Calculated properties

## SnCdLi₂ [F4̄3m, No. 216]
LDA results
mean atomic volume: 18 A^3/atom

## Rb2SBr4 [I4/mmm]
PBEsol+D3 results
mean atomic volume: 36 A^3/atom

## Sb₂O₂Se [Immm, No. 71]
PET-OMAD-S (machine-learned potential) results
mean atomic volume: 20 A^3/atom

## Si2HCl5 [P21/c], at 0.5 GPa
vdW-DF2 results
mean atomic volume: 25 A^3/atom